At the r2SCAN+rVV10 level, perovskite-type PbSnO₃ (unstressed R3c structure, pseudo-cubic axes ordered a ≤ b ≤ c) (remark: not checked against measurements) shows a mean Sn polar displacement along the a axis of 0.076 Å, an average b-axis polar displacement of tin atoms of 0.076 Å and a mean Sn polar displacement along the c axis of 0.076 Å.